Computed values

| compound | theory | remark | result |
|---|---|---|---|
| fcc aluminum(100) on δ-ZnCl<sub>2</sub>(110) | r2SCAN+rVV10 with HSE06 band edges | this method failed a lab check: a barrier's change between two metals on one substrate | n-type barrier height 1.88 eV; p-type barrier height 3.69 eV |
| silver/boron phosphide (001) Schottky contact | r2SCAN with HSE06 band edges | this method failed a lab check: a barrier's change between two contacts on one III–V crystal; this method failed a lab check: a barrier's change between two nitrides or other such compounds on Si or Ge | n-type barrier height 1.27 eV; p-type barrier height 0.680 eV |
| Cu<sub>3</sub>Au(111)/paratellurite-structured tellurium dioxide (101) interface | r2SCAN+rVV10 with HSE06 band edges | - | n-type barrier height 1.52 eV |
| Rh<sub>2</sub>Si/indium arsenide (100) Schottky contact | r2SCAN with HSE06 band edges | this method failed a lab check: a barrier's change between two contacts on one III–V crystal; this method failed a lab check: a barrier's change between two nitrides or other such compounds on Si or Ge | n-type barrier height -0.265 eV; p-type barrier height 0.514 eV |
| orthorhombic Zr<sub>3</sub>AlN(010) on cubic zinc sulfide (110) | r2SCAN+rVV10 with HSE06 band edges | this method failed a lab check: a barrier's change between two metals on one substrate | n-type barrier height 1.02 eV; p-type barrier height 2.38 eV |
| bcc molybdenum(110) on monoclinic zinc metasilicate (110) | r2SCAN+rVV10 with HSE06 band edges | this method failed a lab check: a barrier's change between two metals on one substrate | n-type barrier height 1.81 eV; p-type barrier height 3.74 eV |
| anti-ThCr2Si2-type Gd<sub>2</sub>BiO<sub>2</sub>(101) on hafnium oxide (010) [Pbca] | r2SCAN+rVV10 with HSE06 band edges | this method failed a lab check: a barrier's change between two metals on one substrate; 4f levels left out | n-type barrier height 0.849 eV; p-type barrier height 5.16 eV |
| orthorhombic nickel monosilicide (001) on trigonal germanium dioxide (10-10) | r2SCAN+rVV10 with HSE06 band edges | this method failed a lab check: a barrier's change between two metals on one substrate | n-type barrier height 1.56 eV; p-type barrier height 3.88 eV |
| Im-3m V(110) on F-43m ZnSe(100) | r2SCAN+rVV10 with HSE06 band edges | this method failed a lab check: a barrier's change between two metals on one substrate | n-type barrier height 0.122 eV; p-type barrier height 2.22 eV |
| fcc cobalt(100) on hexagonal aluminum nitride (10-10) | r2SCAN+rVV10 with HSE06 band edges | this method failed a lab check: a barrier's change between two metals on one substrate | n-type barrier height 2.91 eV; p-type barrier height 2.74 eV |
| tetragonal titanium diantimonide (101) on antifluorite sodium telluride (110) | r2SCAN+rVV10 with HSE06 band edges | this method failed a lab check: a barrier's change between two metals on one substrate | n-type barrier height 0.930 eV; p-type barrier height 1.79 eV |
| monolayer SnSe2 on TaS2 | r2SCAN+rVV10 with HSE06 band edges | this method failed a lab check: a barrier's change between two contacts, against spectra | n-type barrier height 0.911 eV; p-type barrier height 0.524 eV |
| nickel(001)/Hf-terminated orthorhombic perovskite-structured strontium hafnate (101) interface | r2SCAN+rVV10 with HSE06 band edges | - | n-type barrier height 2.29 eV |
| hexagonal LaZn<sub>5</sub>(0001) on cubic argon(111) | r2SCAN+rVV10 with HSE06 band edges | this method failed a lab check: a barrier's change between two metals on one substrate | n-type barrier height 2.80 eV; p-type barrier height 7.61 eV |
| cubic yttrium phosphide (100) on rock-salt magnesium oxide (100) | r2SCAN+rVV10 with HSE06 band edges | this method failed a lab check: a barrier's change between two metals on one substrate | n-type barrier height 3.72 eV; p-type barrier height 2.97 eV |
| monoclinic Ta<sub>2</sub>Se<sub>3</sub>(10-1) on cubic barium oxide (100) | r2SCAN+rVV10 with HSE06 band edges | this method failed a lab check: a barrier's change between two metals on one substrate | n-type barrier height 2.50 eV; p-type barrier height 0.731 eV |